{"compound": "Sn3Zr5O", "space_group": "P63/mcm", "method": "r2SCAN", "electrons per atom (filled shells, O 2p)": 4.9, "band centre from the Fermi level (filled shells, O 2p) [eV]": -6.34}
{"compound": "In2Zn2Ba3", "space_group": "C2/m", "method": "r2SCAN", "electrons per atom (filled shells, Ba 5p)": 6.0, "band centre from the Fermi level (filled shells, Ba 5p) [eV]": -14.10, "electrons per atom (filled shells, Zn 3d)": 10, "band centre from the Fermi level (filled shells, Zn 3d) [eV]": -7.30, "electrons per atom (filled shells, In 5s)": 1.6, "band centre from the Fermi level (filled shells, In 5s) [eV]": -4.99}
{"compound": "C8H12I2N4Se2", "space_group": "P-1", "method": "r2SCAN+rVV10", "electrons per atom (filled shells, C 2p)": 2.7, "band centre from the valence band top (filled shells, C 2p) [eV]": -5.87, "electrons per atom (filled shells, H 1s)": 0.6, "band centre from the valence band top (filled shells, H 1s) [eV]": -6.90, "electrons per atom (filled shells, N 2p)": 3.2, "band centre from the valence band top (filled shells, N 2p) [eV]": -6.93}
{"compound": "CeHCl2", "space_group": "P63/mmc", "method": "r2SCAN+rVV10", "electrons per atom (filled shells, Ce 5d)": 1.7, "electrons per atom (filled shells, Ce 4f)": 1.2, "band centre from the valence band top (filled shells, Ce 4f) [eV]": -0.35, "electrons per atom (filled shells, H 1s)": 1.1, "band centre from the valence band top (filled shells, H 1s) [eV]": -3.39, "electrons per atom (filled shells, Cl 3p)": 5.3}
{"compound": "Nb2BaXe5F22", "space_group": "Fmmm", "method": "r2SCAN", "electrons per atom (filled shells, F 2p)": 5.5, "band centre from the valence band top (filled shells, F 2p) [eV]": -2.60}
{"compound": "BaTlPSe4", "space_group": "P21/m", "method": "r2SCAN+rVV10", "electrons per atom (filled shells, Se 4p)": 4.6, "band centre from the valence band top (filled shells, Se 4p) [eV]": -1.93}
{"compound": "Sn2CoTi6", "space_group": "P-62m", "method": "r2SCAN", "electrons per atom (filled shells, Sn 5p)": 3.2, "band centre from the Fermi level (filled shells, Sn 5p) [eV]": -3.04}
{"compound": "Ru2Mn2Cu3CaO12", "space_group": "C2/m", "method": "r2SCAN+U", "electrons per atom (filled shells, Cu 3d)": 9.2, "band centre from the Fermi level (filled shells, Cu 3d) [eV]": -4.35, "electrons per atom (filled shells, Mn 3d)": 4.9, "band centre from the Fermi level (filled shells, Mn 3d) [eV]": -4.49, "electrons per atom (filled shells, Ru 4d)": 5.7, "band centre from the Fermi level (filled shells, Ru 4d) [eV]": -4.54}
{"compound": "ScY2Tl3Te6", "space_group": "C2/m", "method": "r2SCAN+rVV10", "electrons per atom (filled shells, Tl 6s)": 1.9, "band centre from the valence band top (filled shells, Tl 6s) [eV]": -5.60, "electrons per atom (filled shells, Tl 6p)": 1.0, "electrons per atom (filled shells, Y 4d)": 1.8, "electrons per atom (filled shells, Sc 3d)": 1.6, "band centre from the valence band top (filled shells, Sc 3d) [eV]": -2.80}
{"compound": "CdGeAsP", "space_group": "Cc", "method": "r2SCAN", "electrons per atom (filled shells, Cd 4d)": 10, "band centre from the valence band top (filled shells, Cd 4d) [eV]": -8.57, "electrons per atom (filled shells, Ge 4s)": 1.3, "band centre from the valence band top (filled shells, Ge 4s) [eV]": -9.79, "electrons per atom (filled shells, Ge 4p)": 2.4, "electrons per atom (filled shells, As 4s)": 1.7}
{"compound": "TaZn2In", "space_group": "P4/mmm", "method": "r2SCAN", "electrons per atom (filled shells, In 5p)": 2.8, "band centre from the Fermi level (filled shells, In 5p) [eV]": -4.22}
{"compound": "Au4Pd7Mg", "space_group": "P-1", "method": "r2SCAN", "electrons per atom (filled shells, Pd 4d)": 9.4, "band centre from the Fermi level (filled shells, Pd 4d) [eV]": -2.17, "electrons per atom (filled shells, Au 5d)": 9.7, "band centre from the Fermi level (filled shells, Au 5d) [eV]": -4.08}
{"compound": "ZnCa2Sr", "space_group": "P4mm", "method": "r2SCAN", "electrons per atom (filled shells, Zn 3d)": 10, "band centre from the Fermi level (filled shells, Zn 3d) [eV]": -7.11}
{"compound": "CaMg2I6", "space_group": "C2/m", "method": "r2SCAN+rVV10", "electrons per atom (filled shells, I 5p)": 5.6, "band centre from the valence band top (filled shells, I 5p) [eV]": -1.44}
{"compound": "Au2Ti4CN", "space_group": "P-3m1", "method": "r2SCAN", "electrons per atom (filled shells, N 2p)": 4.1, "band centre from the Fermi level (filled shells, N 2p) [eV]": -5.49}
{"compound": "SnZnAgSc", "space_group": "Pmmm", "method": "r2SCAN", "electrons per atom (filled shells, Sn 5s)": 1.6, "band centre from the Fermi level (filled shells, Sn 5s) [eV]": -7.58, "electrons per atom (filled shells, Sn 5p)": 3.4, "band centre from the Fermi level (filled shells, Sn 5p) [eV]": -2.93}
{"compound": "OsCoGdSi2", "space_group": "I-4m2", "method": "r2SCAN", "electrons per atom (filled shells, Os 5d)": 7.3, "band centre from the Fermi level (filled shells, Os 5d) [eV]": -2.97, "electrons per atom (filled shells, Si 3p)": 2.9, "band centre from the Fermi level (filled shells, Si 3p) [eV]": -3.79}
{"compound": "KTlZrTe3", "space_group": "P21/m", "method": "r2SCAN+rVV10", "electrons per atom (filled shells, K 3p)": 6.0, "band centre from the valence band top (filled shells, K 3p) [eV]": -14.36, "electrons per atom (filled shells, Tl 6s)": 1.9, "band centre from the valence band top (filled shells, Tl 6s) [eV]": -5.04, "electrons per atom (filled shells, Tl 6p)": 1.2, "electrons per atom (filled shells, Zr 4d)": 2.7}
{"compound": "RuScGe", "space_group": "Pnma", "method": "r2SCAN", "electrons per atom (filled shells, Sc 3d)": 1.8, "band centre from the Fermi level (filled shells, Sc 3d) [eV]": -1.89, "electrons per atom (filled shells, Ru 4d)": 7.5, "band centre from the Fermi level (filled shells, Ru 4d) [eV]": -2.17, "electrons per atom (filled shells, Ge 4s)": 1.3, "band centre from the Fermi level (filled shells, Ge 4s) [eV]": -9.20}
{"compound": "VPbF5", "space_group": "I4/m", "method": "r2SCAN+U", "electrons per atom (filled shells, F 2p)": 5.6, "band centre from the valence band top (filled shells, F 2p) [eV]": -5.03}
{"compound": "Ga2In2Sr", "space_group": "I4/mmm", "method": "r2SCAN", "electrons per atom (filled shells, Ga 4p)": 2.1, "band centre from the Fermi level (filled shells, Ga 4p) [eV]": -3.16}
{"compound": "AlTiHf2", "space_group": "Pmma", "method": "r2SCAN", "electrons per atom (filled shells, Hf 5d)": 3.1, "band centre from the Fermi level (filled shells, Hf 5d) [eV]": -1.71, "electrons per atom (filled shells, Ti 3d)": 2.9, "band centre from the Fermi level (filled shells, Ti 3d) [eV]": -1.28, "electrons per atom (filled shells, Al 3p)": 2.3, "band centre from the Fermi level (filled shells, Al 3p) [eV]": -3.06}
{"compound": "BaSbF5", "space_group": "Pbcm", "method": "r2SCAN", "electrons per atom (filled shells, F 2p)": 5.7, "band centre from the valence band top (filled shells, F 2p) [eV]": -3.23}
{"compound": "NbAt2Cl2", "space_group": "Immm", "method": "r2SCAN+rVV10", "electrons per atom (filled shells, Nb 4d)": 3.9, "electrons per atom (filled shells, At 6p)": 5.0, "band centre from the valence band top (filled shells, At 6p) [eV]": -1.97, "electrons per atom (filled shells, Cl 3p)": 5.3, "band centre from the valence band top (filled shells, Cl 3p) [eV]": -3.24}
{"compound": "Pt2In3", "space_group": "P-3m1", "method": "r2SCAN", "electrons per atom (filled shells, Pt 5d)": 9.1, "band centre from the Fermi level (filled shells, Pt 5d) [eV]": -3.62, "electrons per atom (filled shells, In 5s)": 1.0, "band centre from the Fermi level (filled shells, In 5s) [eV]": -6.53, "electrons per atom (filled shells, In 5p)": 2.0, "band centre from the Fermi level (filled shells, In 5p) [eV]": -4.06}
{"compound": "MgCu4", "space_group": "I4/m", "method": "r2SCAN", "electrons per atom (filled shells, Cu 3d)": 9.8, "band centre from the Fermi level (filled shells, Cu 3d) [eV]": -3.09}
{"compound": "W2GdTlO8", "space_group": "C2/c", "method": "r2SCAN", "electrons per atom (filled shells, Tl 6s)": 1.9, "band centre from the valence band top (filled shells, Tl 6s) [eV]": -1.98, "electrons per atom (filled shells, Tl 6p)": 0.5, "band centre from the valence band top (filled shells, Tl 6p) [eV]": -2.97, "electrons per atom (filled shells, Gd 5d)": 1.1, "band centre from the valence band top (filled shells, Gd 5d) [eV]": -3.02}
{"compound": "NiCr2Te6", "space_group": "P-31m", "method": "r2SCAN+rVV10", "electrons per atom (filled shells, Te 5p)": 4.3, "band centre from the Fermi level (filled shells, Te 5p) [eV]": -2.81}
{"compound": "Ag2PtIrLa4", "space_group": "P2/m", "method": "r2SCAN", "electrons per atom (filled shells, Pt 5d)": 8.9, "band centre from the Fermi level (filled shells, Pt 5d) [eV]": -3.85, "electrons per atom (filled shells, Ag 4d)": 9.8, "band centre from the Fermi level (filled shells, Ag 4d) [eV]": -5.29}
{"compound": "InRh5Mg2Si2", "space_group": "P4/mbm", "method": "r2SCAN", "electrons per atom (filled shells, Rh 4d)": 8.6, "band centre from the Fermi level (filled shells, Rh 4d) [eV]": -2.71, "electrons per atom (filled shells, In 5s)": 1.1, "band centre from the Fermi level (filled shells, In 5s) [eV]": -6.50, "electrons per atom (filled shells, In 5p)": 2.2, "band centre from the Fermi level (filled shells, In 5p) [eV]": -3.38}
{"compound": "Cs3Rb2CeF9", "space_group": "P-3m1", "method": "r2SCAN", "electrons per atom (filled shells, Cs 5p)": 5.9, "band centre from the valence band top (filled shells, Cs 5p) [eV]": -5.71, "electrons per atom (filled shells, Rb 4p)": 6.0, "band centre from the valence band top (filled shells, Rb 4p) [eV]": -7.26, "electrons per atom (filled shells, Ce 5d)": 1.2, "band centre from the valence band top (filled shells, Ce 5d) [eV]": -3.29}
{"compound": "PdIr2Mg3Y2La", "space_group": "Amm2", "method": "r2SCAN", "electrons per atom (filled shells, La 5d)": 2.5, "band centre from the Fermi level (filled shells, La 5d) [eV]": -2.51, "electrons per atom (filled shells, La 4f)": 0.2, "band centre from the Fermi level (filled shells, La 4f) [eV]": -1.84, "electrons per atom (filled shells, Y 4d)": 2.1, "band centre from the Fermi level (filled shells, Y 4d) [eV]": -2.41}